Computed values

Within DFT-r2SCAN, Na2In3BrCl4 (space group C2/m) is found to have a mean distance from Cl to its 6 nearest neighbours of 3.075 Å.